formula  case  theory  remark  result
a-InZnO (In:Zn = 1:5)  Zn atom (bonded to 4 O; 3.49 Å from the defect) at interstitial H (charge +1; as a hydroxyl; nearest metals Zn at 2.5 Å, Zn at 2.5 Å, Zn at 2.5 Å, Zn at 2.6 Å and Zn at 2.7 Å)  HSE06 on r²SCAN geometries  such values missed their lab check; a learned potential made the glass  ⁶⁷Zn quadrupole coupling C_Q (eQV_zz/h) -20.9 MHz
In-Ga-Zn oxide (amorphous, 2:2:1 metal atomic ratio)  Zn atom (bonded to 5 O; 3.77 Å from the defect) at interstitial H (charge -1; as a hydroxyl; nearest metals In at 2.5 Å, In at 2.7 Å, Ga at 2.8 Å, In at 2.8 Å and In at 2.9 Å)  LAK on r²SCAN geometries  such values missed their lab check; a learned potential made the glass; metals trap two of the electrons, and in HSE06 such forms are almost never as stable as charge +1  ⁶⁷Zn quadrupole coupling C_Q (eQV_zz/h) -30.0 MHz
amorphous In-Zn oxide (In:Zn = 1:2)  Zn atom (bonded to 5 O; 3.65 Å from the defect) at an O vacancy (charge 0; the missing O was bonded to 2 In and 2 Zn; nearest metals Zn at 1.7 Å, In at 1.8 Å, In at 2.1 Å, Zn at 2.9 Å and Zn at 3.5 Å)  r2SCAN meta-GGA  such values missed their lab check; a learned potential made the glass; it may ionize in a larger cell  ⁶⁷Zn quadrupole coupling C_Q (eQV_zz/h) -16.0 MHz; asymmetry parameter η of the electric field gradient tensor 0.13
reduced-density amorphous InGaZnO4 (ρ = 5.24 g cm⁻³)  Zn atom (bonded to 3 O and 1 H; to 4 O without the defect; 1.71 Å from the defect) at interstitial H (charge -1; as H on metal; nearest metals Zn at 1.6 Å, Zn at 1.7 Å, In at 3.3 Å, Zn at 3.4 Å and Zn at 3.4 Å)  r2SCAN meta-GGA  such values missed their lab check; a learned potential made the glass; usually not the lowest form at this charge  ⁶⁷Zn quadrupole coupling C_Q (eQV_zz/h) -14.4 MHz; asymmetry parameter η of the electric field gradient tensor 0.54
In-Ga-Zn oxide (amorphous, 1:1:4 metal atomic ratio)  Zn atom (bonded to 3 O and 1 H; to 4 O without the defect; 1.72 Å from the defect) at an O vacancy holding one H (charge -1; as H on metal; the missing O was bonded to 2 Ga and 1 Zn; nearest metals Ga at 1.8 Å, Zn at 1.9 Å, Ga at 2.7 Å, Ga at 3.1 Å and Ga at 3.4 Å)  HSE06 on r²SCAN geometries  such values missed their lab check; a learned potential made the glass; it may ionize in a larger cell; metals trap two of the electrons, and in HSE06 such forms are almost never as stable as charge +1  ⁶⁷Zn quadrupole coupling C_Q (eQV_zz/h) 20.5 MHz
In-Ga-Zn oxide (amorphous, 1:3:2 metal atomic ratio)  Zn atom (bonded to 4 O; 3.55 Å from the defect) at an O vacancy holding one H (charge +1; as H on metal; the missing O was bonded to 2 In, 1 Ga and 1 Zn; nearest metals In at 2.1 Å, In at 2.2 Å, Ga at 2.2 Å, Zn at 2.6 Å and Zn at 3.6 Å)  r2SCAN meta-GGA  such values missed their lab check; a learned potential made the glass  ⁶⁷Zn quadrupole coupling C_Q (eQV_zz/h) 20.7 MHz; asymmetry parameter η of the electric field gradient tensor 0.77
amorphous In-Ga-Zn oxide (In:Ga:Zn = 2:1:3)  Zn atom (bonded to 5 O; to 4 O without the defect; 3.00 Å from the defect) at interstitial H (charge -1; as a hydroxyl; nearest metals Zn at 2.3 Å, Zn at 2.4 Å, Zn at 2.5 Å, In at 2.5 Å and Zn at 2.7 Å)  LAK on r²SCAN geometries  such values missed their lab check; a learned potential made the glass; it may ionize in a larger cell; metals trap two of the electrons, and in HSE06 such forms are almost never as stable as charge +1; includes a lasting rearrangement of the glass; the sign means little, as η is near 1  ⁶⁷Zn quadrupole coupling C_Q (eQV_zz/h) 14.6 MHz
In-Ga-Zn oxide (amorphous, 4:2:3 metal atomic ratio)  Zn atom (bonded to 5 O; 3.75 Å from the defect) at interstitial H (charge -1; as H on metal; nearest metals In at 1.8 Å, Zn at 2.3 Å, In at 2.8 Å, Zn at 3.0 Å and Zn at 3.1 Å)  HSE06 on r²SCAN geometries  such values missed their lab check; a learned potential made the glass; usually not the lowest form at this charge  ⁶⁷Zn quadrupole coupling C_Q (eQV_zz/h) -9.9 MHz
In-Ga-Zn oxide (amorphous, 1:1:2 metal atomic ratio)  Zn atom (bonded to 4 O; 2.40 Å from the defect) at interstitial H (charge -1; as a hydroxyl; nearest metals Zn at 2.3 Å, Zn at 2.4 Å, In at 2.5 Å, Zn at 2.8 Å and Zn at 3.1 Å)  r2SCAN meta-GGA  such values missed their lab check; a learned potential made the glass; metals trap two of the electrons, and in HSE06 such forms are almost never as stable as charge +1  ⁶⁷Zn quadrupole coupling C_Q (eQV_zz/h) -16.4 MHz; asymmetry parameter η of the electric field gradient tensor 0.69
In-Ga-Zn oxide (amorphous, 5:1:6 metal atomic ratio)  Zn atom (bonded to 4 O; 2.78 Å from the defect) at an O vacancy (charge +2; the missing O was bonded to 1 In, 1 Ga and 2 Zn; nearest metals Zn at 2.0 Å, Ga at 2.1 Å, In at 2.3 Å, Zn at 2.8 Å and Zn at 3.0 Å)  HSE06 on r²SCAN geometries  such values missed their lab check; a learned potential made the glass  ⁶⁷Zn quadrupole coupling C_Q (eQV_zz/h) 22.5 MHz
a-GaZnO (Ga:Zn = 1:5)  Zn atom (bonded to 4 O; 3.79 Å from the defect) at an O vacancy holding one H (charge -1; as H on metal; the missing O was bonded to 1 Ga and 2 Zn; nearest metals Zn at 1.8 Å, Zn at 2.1 Å, Zn at 2.7 Å, Zn at 2.7 Å and Ga at 2.9 Å)  LAK on r²SCAN geometries  such values missed their lab check; a learned potential made the glass; metals trap two of the electrons, and in HSE06 such forms are almost never as stable as charge +1  ⁶⁷Zn quadrupole coupling C_Q (eQV_zz/h) -4.6 MHz
amorphous In-Ga-Zn oxide (In:Ga:Zn = 2:1:1)  Zn atom (bonded to 5 O; 2.65 Å from the defect) at an O vacancy holding one H (charge -1; as H on metal; the missing O was bonded to 2 In and 1 Ga; nearest metals In at 1.9 Å, Ga at 2.1 Å, In at 2.3 Å, Zn at 2.7 Å and Zn at 3.2 Å)  LAK on r²SCAN geometries  such values missed their lab check; a learned potential made the glass; it may ionize in a larger cell; metals trap two of the electrons, and in HSE06 such forms are almost never as stable as charge +1  ⁶⁷Zn quadrupole coupling C_Q (eQV_zz/h) -4.3 MHz
a-InZnO (In:Zn = 1:3)  Zn atom (bonded to 5 O; to 4 O without the defect; 3.61 Å from the defect) at an O vacancy (charge +2; the missing O was bonded to 1 In and 3 Zn; nearest metals Zn at 2.0 Å, Zn at 2.3 Å, In at 2.6 Å, Zn at 2.7 Å and Zn at 3.3 Å)  HSE06 on r²SCAN geometries  such values missed their lab check; a learned potential made the glass  ⁶⁷Zn quadrupole coupling C_Q (eQV_zz/h) -13.7 MHz
a-InZnO (In:Zn = 1:1)  Zn atom (bonded to 4 O; 3.80 Å from the defect) at an O vacancy holding one H (charge +1; as H on metal; the missing O was bonded to 4 In; nearest metals In at 2.1 Å, In at 2.2 Å, In at 2.8 Å, Zn at 3.2 Å and In at 3.2 Å)  r2SCAN meta-GGA  such values missed their lab check; a learned potential made the glass; includes a lasting rearrangement of the glass; the sign means little, as η is near 1  ⁶⁷Zn quadrupole coupling C_Q (eQV_zz/h) 15.2 MHz; asymmetry parameter η of the electric field gradient tensor 0.95
amorphous In-Ga-Zn oxide (In:Ga:Zn = 4:1:1)  Zn atom (bonded to 4 O at 1.89 to 2.13 Å), defect-free, quenched sample 3  r2SCAN meta-GGA  such values missed their lab check; a learned potential made the glass  ⁶⁷Zn quadrupole coupling C_Q (eQV_zz/h) 22.9 MHz; asymmetry parameter η of the electric field gradient tensor 0.87
In-Ga-Zn oxide (amorphous, 3:1:1 metal atomic ratio)  Zn atom (neighbours O at 1.88, 1.93 and 2.00 Å; nearest metal In at 3.00 Å; 2.36 Å from the defect) at an O vacancy (charge +2; the missing O was bonded to 2 In and 2 Zn; nearest metals In at 2.2 Å, In at 2.3 Å, Zn at 2.4 Å, Zn at 2.8 Å and Zn at 3.0 Å)  LAK on r²SCAN geometries  such values missed their lab check; a learned potential made the glass  ⁶⁷Zn quadrupole coupling C_Q (eQV_zz/h) 48.0 MHz; asymmetry parameter η of the electric field gradient tensor 0.63